Calculated properties

- bare TiN(100), MoCl5 adsorbed on a full inhibitor layer of 3-hexyne (bound by hexyne → C6H9* + ½ H2; 2.8 per nm²), less one molecule per cell,, 1.78 nm² cell: transition-state theory on optB88-vdW//r²SCAN+rVV10 (remark: not checked against measurements; its electronic state is in doubt; with estimated vibrations) Arrhenius activation energy of molecular desorption at 400 °C 4.69 eV, base-10 logarithm of the rate constant for desorption of the intact molecule in s⁻¹ at 250 °C -25.9, base-10 logarithm of the rate constant for desorption of the intact molecule in s⁻¹ at 400 °C -15.8, base-10 logarithm of the rate constant for desorption of the intact molecule in s⁻¹ at 550 °C -9.4
- AuAl [P21/m]: DFT-r2SCAN (remark: not checked against measurements) ρλ product (constant mean free path), xx, along a 19.3 ×10⁻¹⁶ Ω m², ρ·λ figure of merit along b (yy, constant mean free path) 15.1 ×10⁻¹⁶ Ω m², ρ·λ along zz, constant mean free path 9.77 ×10⁻¹⁶ Ω m², resistivity–mean free path product ρλ, xz component, constant-λ approximation 0.981 ×10⁻¹⁶ Ω m², direction-averaged ρ₀λ product (constant mean free path approximation) 13.6 ×10⁻¹⁶ Ω m²